First-principles data

## unsupported 8-cation-layer (110) slab cleaved from ferroelectric o-HfO₂ (Pca21), top and bottom surfaces each with 1 adsorbed HF per 36 Å² cell, polar direction c
HSE06 on r2SCAN+rVV10 geometries results
remark: not checked against measurements; sensitive to the arrangement of H; the k-mesh can miss a band edge
ionisation energy (mean of both faces): 8.20 eV
electron affinity (mean of both faces): 2.32 eV
calculated band gap (counting any surface states): 5.87 eV

## a free-standing (011) film of 8 cation layers cut from polar orthorhombic (Pca21) Hf0.5Zr0.5O2, polar axis c, Hf and Zr in alternate planes, with 2 × (OH⁻ added on the positive face and H⁺ added on the negative face) per 37 Å² cell
one-shot HSE06 on r2SCAN+rVV10 orbitals and geometries results
remark: not checked against measurements; sensitive to the arrangement of H; the k-mesh can miss a band edge
ionisation energy (polarization's positive face): 6.80 eV
ionisation energy (polarization's negative face): 5.95 eV
electron affinity (polarization's positive face): 1.94 eV
electron affinity (polarization's negative face): 1.08 eV
calculated band gap (counting any surface states): 4.87 eV

## slab model of the monoclinic ZrO₂ (100) surface (P21/c, free-standing, 6 cation layers), pristine surfaces, ε_biaxial = -3%
HSE06 on r2SCAN+rVV10 geometries results
remark: this method missed its lab check; the k-mesh can miss a band edge
ionisation energy (from the bulk band edge, mean of both faces): 8.42 eV